We ran vdW-DF-C09 on Ag7 Au2 Ga2 (C2/m, #12) and found that its DOS near E_F (about ±0.4 eV) is 0.268 states/eV per atom. When a neutral vacant Si site (VSi) (6-fold site) in O1 Si10 Sr10 (C2/m, #12) (42-atom cell) is calculated with r2SCAN+D4+SOC, the DOS near E_F (about ±0.4 eV) is 0.279 states/eV per atom. We ran WC on a W substitutional on Si (WSi) in Nb5 Si3 (P6₃/mcm, #193) (16.7% W) and found that its DOS near E_F (about ±0.4 eV) is 0.794 states/eV per atom. We ran optPBE-vdW on a Se substitutional on As (SeAs) in Al3 As1 N2 (I-4m2, #119) (under -0.75% of biaxial strain in the (001) plane (on the ordered crystal's own axes), 11.1% Se) and found that its DOS near E_F (about ±0.4 eV) is 0.126 states/eV per atom. When Sb substituting for Si in Fe2Si (P-3m1) (16.7% Sb) is calculated with HISS, the DOS near E_F (about ±0.4 eV) is 0.253 states/eV per atom, the spin polarization near the Fermi level is -34.03 %, the total spin magnetic moment of the cell is 30.25 μB and the maximum local spin moment is 3.142 μB. When Hg substituting for Au in Pd3AuBi6Sb2 (R-3) (1 in 4) is calculated with MS-B86bl, the DOS near E_F (about ±0.4 eV) is 0.443 states/eV per atom. When Cr1 In1 Mn2 N1 (Cmmm, #65) is calculated with DFT (PBEsol), the DOS near E_F (about ±0.4 eV) is 0.853 states/eV per atom and the maximum local spin moment is 1.874 μB. When neutral antisite Al on the Sb sublattice (AlSb) in Al1 As1 In1 Sb1 (Pmmn, #59) (32-atom cell) is calculated with DFT-LDA, the DOS near E_F (about ±0.4 eV) is 0.387 states/eV per atom. We ran r2SCAN+D3(BJ)-ATM on paramontroseite VO₂ (Pnma, #62) and found that its DOS near E_F (about ±0.4 eV) is 0.405 states/eV per atom, its spin polarization near the Fermi level is 99.91 % and its maximum local spin moment is 0.913 μB. We ran DFT (PBEsol) on La7Pt28Al19Sn2 (P1) (far pair) and found that its DOS near E_F (about ±0.4 eV) is 0.318 states/eV per atom and its pair association energy (negative favors association) is -1.141 eV. When a N substitutional on S (NS) (site 2 of 3) in S3 Se1 Sn1 Ta1 (P3m1, #156) (1 in 12) is calculated with r2SCAN+D3(BJ), the DOS near E_F (about ±0.4 eV) is 0.387 states/eV per atom. When a P substitutional on N (PN) in I1 N2 Sr2 (C2/c, #15) (1 in 12) is calculated with DFT (PBEsol), the DOS near E_F (about ±0.4 eV) is 0.396 states/eV per atom. We ran r2SCAN meta-GGA on a Ga substitutional on Zn (GaZn) (next to 1 Ni, 7 Rh and 6 Zn) in Ni1 Rh2 Zn3 (P-3m1, #164) (1 in 18) and found that its DOS near E_F (about ±0.4 eV) is 0.390 states/eV per atom. When Hf3 S2 Se6 Ta1 (P2/m, #10) is calculated with r2SCAN+SOC, the DOS near E_F (about ±0.4 eV) is 0.285 states/eV per atom. We ran r2SCAN meta-GGA on Au1 In1 Pd2 Sc4 (R-3m, #166) and found that its DOS near E_F (about ±0.4 eV) is 0.696 states/eV per atom. We ran r2SCAN meta-GGA on Al1 In1 La1 (Pnma, #62) and found that its DOS near E_F (about ±0.4 eV) is 0.639 states/eV per atom. We ran DFT (PBEsol) on HfZrO (P3m1) and found that its DOS near E_F (about ±0.4 eV) is 0.320 states/eV per atom. We ran DFT (PBEsol) on a Co substitutional on Cu (CoCu) in Bi3 Cu1 La5 (P6₃/mcm, #193) (1 in 4) (remark: doubtful) and found that its DOS near E_F (about ±0.4 eV) is 1.010 states/eV per atom and its total spin magnetic moment of the cell is 0.561 μB. We ran mBEEF on Nb4 O5 (P4₂/nmc, #137) (remark: doubtful: a missing or small moment may come from starting with too little spin, or none) and found that its DOS near E_F (about ±0.4 eV) is 0.299 states/eV per atom. We ran r2SCAN meta-GGA on Al4 Au1 La2 Pt3 (P-4m2, #115) and found that its DOS near E_F (about ±0.4 eV) is 0.640 states/eV per atom. When neutral antisite Ir on the Sc sublattice (IrSc) (next to 4 Al, 4 Ir and 6 Sc) in Al3 Ir1 Sc4 (Pmmm, #47) (32-atom cell) is calculated with r2SCAN+SOC, the DOS near E_F (about ±0.4 eV) is 0.417 states/eV per atom. When a Si substitutional on Al (SiAl) in Al2 Sc9 Zr1 (P4/mmm, #123) (1 in 4) is calculated with DFT (PBEsol), the DOS near E_F (about ±0.4 eV) is 1.295 states/eV per atom. When B7 W6 Zr1 (P-1, #2) (close pair) is calculated with BEEF-vdW, the DOS near E_F (about ±0.4 eV) is 0.367 states/eV per atom. When Bi substituting for Si (9-fold site) in LaPd6Si4 (P-6m2) (1 in 12) is calculated with r2SCAN meta-GGA, the DOS near E_F (about ±0.4 eV) is 0.433 states/eV per atom. When an As substitutional on P (AsP) (6-fold site) in Fe6 Mg1 P4 (P-6m2, #187) (1 in 12) is calculated with DFT-LDA, the DOS near E_F (about ±0.4 eV) is 1.084 states/eV per atom. When a Pb substitutional on Al (PbAl) in perovskite Ti₃AlC (1 in 8) is calculated with r2SCAN+rVV10+SOC, the DOS near E_F (about ±0.4 eV) is 0.674 states/eV per atom. When a neutral interstitial H atom (Hᵢ) in Pt4 Si1 (P4/nmm, #129) (40-atom cell) is calculated with DFT (PBEsol), the DOS near E_F (about ±0.4 eV) is 0.605 states/eV per atom. We ran HISS on a Cd substitutional on Ga (CdGa) in Al1 Ga1 Sc1 (P-6m2, #187) (1 in 12) (remark: doubtful) and found that its DOS near E_F (about ±0.4 eV) is 0.277 states/eV per atom. When a B substitutional on P (BP) (site 1 of 2) in F1 La4 P3 (Cmmm, #65) (1 in 12) is calculated with HSE06 hybrid DFT, the DOS near E_F (about ±0.4 eV) is 0.312 states/eV per atom. We ran DFT (PBEsol) on Ga4AlSb5 (F222) and found that its DOS near E_F (about ±0.4 eV) is 0.396 states/eV per atom. When TiNb2Si6 (C222) is calculated with SCAN+rVV10, the DOS near E_F (about ±0.4 eV) is 0.277 states/eV per atom. We ran r2SCAN meta-GGA on a Tl substitutional on In (TlIn) in Cr1 In1 O2 (R-3m, #166) (1 in 7) and found that its DOS near E_F (about ±0.4 eV) is 0.214 states/eV per atom, its spin polarization near the Fermi level is 62.58 %, its total spin magnetic moment of the cell is 20.47 μB and its maximum local spin moment is 2.865 μB.